Calculated properties

Crystal & Symmetry & System & Functional & Remark & ΔH$_{f}$ [eV/atom] & experiment \\
\hline
Gd$_{x}$Sc$_{1-x}$AlO$_{3}$ (x = 0.5) & Pnma, orthorhombic & random-alloy phase & DFT-r2SCAN & - & -3.54 & - \\
V0.25Mo0.75 & Im-3m & random alloy & DFT-r2SCAN & - & -0.09 & - \\
KScGe$_{2}$Br$_{8}$ & P$\bar{1}$, triclinic & - & r2SCAN+rVV10 & - & -1.22 & - \\
InAlAs$_{2}$ & R3m, rhombohedral & - & r2SCAN+rVV10 & - & -0.46 & - \\
V$_{2}$O$_{3}$(SeO$_{3}$)$_{2}$ & P2$_{1}$/c, monoclinic & - & r2SCAN+rVV10 & - & -1.72 & - \\
MnF$_{4}$ (manganese tetrafluoride) & Cmce, orthorhombic & - & r2SCAN+U+rVV10 & - & -2.38 & MnF4 (phase not stated): formation enthalpy -1108 kJ/mol, or -2.297 eV/atom (298 K) \\
LaPS & Pnma & - & DFT-r2SCAN & - & -1.90 & - \\
Hg$_{x}$Mg$_{1-x}$S (x = 0.745) & F$\bar{4}$3m, cubic & random-alloy phase & r2SCAN+rVV10 & - & -0.56 & - \\
LuV$_{x}$Ni$_{1-x}$O$_{3}$ (x = 0.625) & Pnma, orthorhombic & random-alloy phase & r2SCAN+U & - & -3.04 & - \\
YScO$_{3}$ & Ia$\bar{3}$, cubic & random-alloy phase & DFT-r2SCAN & - & -3.83 & - \\
In$_{2}$O$_{2.938}$Se$_{0.062}$ & Ia$\bar{3}$, cubic & random-alloy phase & DFT-r2SCAN & - & -1.80 & - \\
NiW$_{x}$Mo$_{1-x}$O$_{4}$ (x = 0.75) & P2/c, monoclinic & random-alloy phase & r2SCAN+U & - & -1.89 & - \\
TiBr$_{2}$ (titanium dibromide) & P$\bar{3}$m1, trigonal & - & r2SCAN+U+rVV10 & - & -1.47 & formation enthalpy -402 kJ/mol (298.15 K) \\
Cd$_{x}$Rh$_{1-x}$Se (x = 0.938) & P6$_{3}$mc, hexagonal & random-alloy phase & r2SCAN+rVV10 & - & -0.65 & - \\
LaHAt2 & P6_3/mmc, hexagonal & - & r2SCAN+rVV10 & - & -1.32 & - \\
Zr$_{2}$Co$_{12}$P$_{7}$ & P$\bar{6}$, hexagonal & - & DFT-r2SCAN & - & -0.73 & - \\
La$_{2}$MoO$_{5}$ & I4/m, tetragonal & - & r2SCAN+U & - & -3.11 & - \\
CdGe$_{x}$Si$_{1-x}$P$_{2}$ (x = 0.125) & I$\bar{4}$2d, tetragonal & random-alloy phase & DFT-r2SCAN & - & -0.28 & - \\
Al3.467Y0.533C3 & R-3m & random alloy & DFT-r2SCAN & The cell didn't keep the structure that is given, since its atoms moved up to 1.5 Å from their sites, so its values are those of a distorted form & -0.15 & - \\
Sn3GeO8 & Immm & - & DFT-r2SCAN & - & -1.82 & - \\
chalcopyrite-ordered InGaAs$_{2}$ & - & - & r2SCAN+rVV10 & - & -0.39 & - \\
Pb$_{x}$Sr$_{1-x}$Te (x = 0.257) & Fm$\bar{3}$m, cubic & random-alloy phase & r2SCAN+rVV10 & - & -1.63 & - \\
NiW$_{x}$Mo$_{1-x}$O$_{4}$ (x = 0.875) & P2/c, monoclinic & random-alloy phase & r2SCAN+U & - & -1.92 & - \\
Pt2Al0.75In2.25 & P-3m1 & random alloy & DFT-r2SCAN & - & -0.69 & - \\
wurtzite-derived Zn$_{2}$PN$_{3}$ & - & - & DFT-r2SCAN & - & -0.55 & - \\
MgTi$_{x}$Ge$_{1-x}$O$_{3}$ (x = 0.5) & R$\bar{3}$, rhombohedral & random-alloy phase & DFT-r2SCAN & - & -2.78 & - \\
ZnSe$_{1-x}$S$_{x}$ (x = 0.636) & F$\bar{4}$3m, cubic & random-alloy phase & DFT-r2SCAN & - & -0.93 & - \\
Pu$_{2}$TeI$_{2}$ & R$\bar{3}$m, rhombohedral & - & r2SCAN+rVV10 & - & -1.42 & - \\
Sc$_{x}$Mg$_{1-x}$Se (x = 0.5) & Fm$\bar{3}$m, cubic & random-alloy phase & DFT-r2SCAN & - & -1.59 & - \\
Li2Nb4O11 & C2/m & - & r2SCAN+rVV10 & - & -2.79 & - \\
Tl3SnCl7 & Cm & - & r2SCAN+rVV10 & - & -1.21 & - \\
Ba(Y$_{x}$La$_{1-x}$)$_{2}$PdO$_{5}$ (x = 0.25) & P4/mbm, tetragonal & random-alloy phase & DFT-r2SCAN & - & -2.90 & - \\